{"formula": "Li₃Ga₂AlSO₅", "sg": "P1", "xc": "PBE+D3(BJ)", "computed energy band gap [eV]": 3.19}
{"formula": "HfZrSnSe₆", "case": "sheet", "xc": "optB88-vdW", "computed energy band gap [eV]": 0.43}
{"formula": "Ba₂Pd₇Hg₃O₁₄", "sg": "C2/m", "xc": "PBE", "DOS within ~0.4 eV of E_F [states/eV per atom]": 0.185}
{"formula": "ordered Mg₀.₂₅Cd₀.₂₅Zn₀.₅O", "sg": "Pm", "xc": "PBEsol", "ΔE_f [eV atom⁻¹]": -1.63}
{"formula": "C-type lutetium oxide", "case": "neutral lutetium-site vacancy (V_Lu) (site 2 of 2), 40-atom cell, O-rich", "xc": "MACE-MPA-0 (machine-learned potential)", "formation enthalpy [eV]": 3.31}
{"formula": "In₃Al₃PAs₅", "sg": "Pmm2", "xc": "HSE06", "computed width of the largest electronic gap close to E_F [eV]": 1.303, "computed energy gap between occupied and unoccupied states [eV]": 1.303}
{"formula": "Si2GeO6", "sg": "C2", "xc": "LAK", "remark": "doubtful: it includes the strain energy of another functional's geometry", "mixing energy relative to SiO₂ and GeO₂ in the P3221 structure [meV atom⁻¹]": 12.68}
{"formula": "CaFe₂P₂", "case": "(101) film, about 7 Å thick", "xc": "PBE", "remark": "doubtful", "unit-cell edge length a [Å]": 3.829, "lattice parameter b [Å]": 10.64, "mean nearest-neighbor separation [Å]": 2.324, "thickness excluding van der Waals radii [Å]": 6.136}
{"formula": "TaWS₂Se₂", "sg": "P3m1", "case": "chlorine substitutional on sulfur (Cl_S) (next to 3 W), 1 in 8", "xc": "LDA", "remark": "doubtful: it includes the strain energy of another functional's geometry", "substitution energy E_sub [eV]": 0.66}
{"formula": "ordered Ge₀.₅Sn₀.₂₅Si₀.₂₅O₂", "sg": "Pm", "xc": "PBEsol", "mean nearest-neighbour (NN) distance of silicon for a coordination number of 6 [Å]": 1.827, "mean nearest-neighbour (NN) distance of tin for a coordination number of 6 [Å]": 2.033}
{"formula": "TaNbN2", "sg": "Pmm2", "case": "neutral N vacancy (next to 2 Nb and 4 Ta), 32-atom cell", "xc": "PBE", "remark": "doubtful", "DOS within ~0.4 eV of E_F [states/eV per atom]": 0.202}
{"formula": "theta-alumina", "sg": "C2/m", "xc": "PBE0@PBE", "computed energy band gap [eV]": 7.09, "lab value": "band gap = 7.4 eV (θ)"}
{"formula": "ordered In₀.₇₅Ga₀.₂₅P", "sg": "Cm", "case": "(010) slab, 10.2 Å film", "xc": "r2SCAN", "EA [eV]": 4.07}
{"formula": "InSb", "sg": "I-4m2", "case": "Sn substituting for In, under +1% of biaxial strain in the (001) plane, 25% Sn", "xc": "PBEsol", "remark": "doubtful", "cell parameter along the c axis [Å]": 6.608}
{"formula": "ordered Hg₀.₅Zn₀.₅Se₀.₅Te₀.₅", "sg": "R3m", "xc": "PET-OMAD-S (machine-learned potential)", "ΔE_f [eV atom⁻¹]": -0.29}
{"formula": "MgZn₅S₆", "sg": "Cm", "case": "neutral sulfur-site vacancy (V_S) (site 4 of 6), 36-atom cell", "xc": "B3LYP", "computed width of the largest electronic gap close to E_F [eV]": 3.667, "computed energy gap between occupied and unoccupied states [eV]": 3.667}